First-principles data

| Compound | Case | Functional | Remark | Adsorption energy (negative if bound) [eV] |
|---|---|---|---|---|
| Si2H6 adsorbed on Ru(0001) precovered with 3.1 Me-amd per nm² | 1.59 nm² cell, Me-amd: N,N'-dimethylacetamidinate | optB88-vdW//rev-vdW-DF2 | the same calculation in rev-vdW-DF2 missed its lab check on clean surfaces; an adsorbed state may be short-lived; only a state on top of the layer, and a chemisorbed one may have been missed; it may split as it lands | -0.48 |